Computed values

BKS (force field) run on alpha-cristobalite SiO2 [P41212, tetragonal] (remark: doubtful) finished: E − E(C2/c) = 71.31 meV/atom
DFT (PBE) run on GeO2 [I41/amd] finished: E − E(C2/c) = -27.39 meV/atom